* Pb6(BAs4O16)(AsO4) (space group P-4): r2SCAN meta-GGA ΔHf -1.53 eV/atom
* Rb2CdAsH (space group P21/m): r²SCAN+rVV10 ΔHf -0.41 eV/atom
* Co5NiGa6 (space group Cmmm): r2SCAN meta-GGA ΔHf -0.22 eV/atom
* Gd6Mg23C (space group Fm-3m): r2SCAN meta-GGA ΔHf -0.11 eV/atom
* InSCl (space group P21/c): r²SCAN+rVV10 ΔHf -1.08 eV/atom
* RbNa2CeCl6 (space group R3): r²SCAN+U ΔHf -2.35 eV/atom
* Zn2MnV3O8 (space group C2/m): r²SCAN+U ΔHf -2.24 eV/atom
* SrRh2H7 (space group Cmmm): r2SCAN meta-GGA ΔHf -0.36 eV/atom
* BaAg2SiTeS3 (space group Cm): r²SCAN+rVV10 ΔHf -0.93 eV/atom
* MoCr (space group Pm-3m): r2SCAN meta-GGA ΔHf 0.18 eV/atom
* C21H21ClSn (space group R3): r²SCAN+rVV10 ΔHf -0.05 eV/atom
* Sm(SO4)(OH) (space group P21/c): r2SCAN meta-GGA ΔHf -2.29 eV/atom